First-principles data

Formula & Theory & Remark & Result \\
\hline
LaZn5/SiGe(110) interface & r2SCAN with HSE06 band edges & this method failed its lab check & n-type SBH 0.69 eV; p-type SBH 0.35 eV \\
Mg2La/6H-SiC(0001) interface & r2SCAN with HSE06 band edges & this method failed its lab check & n-type SBH 1.47 eV; p-type SBH 1.44 eV \\
Pbcn FeAl3Si2(110) on P4mm PbTiO3(100) & r2SCAN+rVV10 with HSE06 band edges & this method failed a lab check: a barrier's change between two metals on one substrate & n-type SBH 0.31 eV; p-type SBH 2.55 eV \\
Pa-3 PdSb2(110) on Pm-3m LaAlO3(110) & r2SCAN+rVV10 with HSE06 band edges & this method failed a lab check: a barrier's change between two metals on one substrate & n-type SBH 1.25 eV; p-type SBH 3.62 eV \\
Ni2B/Ge(110) interface & r2SCAN with HSE06 band edges & this method failed its lab check & n-type SBH 0.53 eV; p-type SBH 0.13 eV \\
Ag/AlSb(110) interface & r2SCAN with HSE06 band edges & this method failed a lab check: a barrier's change between two contacts on one III–V crystal; this method failed a lab check: a barrier's change between two nitrides or other such compounds on Si or Ge & n-type SBH 0.96 eV; p-type SBH 0.61 eV \\
P-3m1 Sb2Te(0001)/Cmc2_1 Ag2GeS3(010) interface & r2SCAN+rVV10 with HSE06 band edges & this method failed a lab check: a barrier's change between two metals on one substrate & n-type SBH 0.83 eV; p-type SBH 0.80 eV \\
Cmcm Zr3AlN(010) on Cmcm Sr2Ta2O7(010) & r2SCAN+rVV10 with HSE06 band edges & this method failed a lab check: a barrier's change between two metals on one substrate & n-type SBH -0.14 eV; p-type SBH 4.50 eV \\
P4/mmm MnPd(001)/P-4m2 InGaP2(001) [zincblende (100)] interface & r2SCAN+rVV10 with HSE06 band edges & this method failed a lab check: a barrier's change between two metals on one substrate & n-type SBH 1.37 eV; p-type SBH 0.41 eV \\
P6/mmm LaCu2(10-10) on P63mc ZnS(10-10) [4H polytype] & r2SCAN+rVV10 with HSE06 band edges & this method failed a lab check: a barrier's change between two metals on one substrate & n-type SBH 1.14 eV; p-type SBH 2.30 eV \\
PtSn2/6H-SiC(0001) interface & r2SCAN with HSE06 band edges & this method failed its lab check & n-type SBH 1.16 eV; p-type SBH 1.75 eV \\
Pd(001) on Al2O3(100) (β-gallia structure) & r2SCAN+rVV10 with HSE06 band edges & - & n-type SBH 3.11 eV \\